First-principles data

When O3Rb2Sn2 [R-3m] (start: HSE06) is calculated with GW (G0W0@HSE06), the theoretical band gap is 2.62 eV. We ran r²SCAN+rVV10 on K2Ca2OTe2 [I4/mmm] and found that its theoretical band gap is 3.40 eV.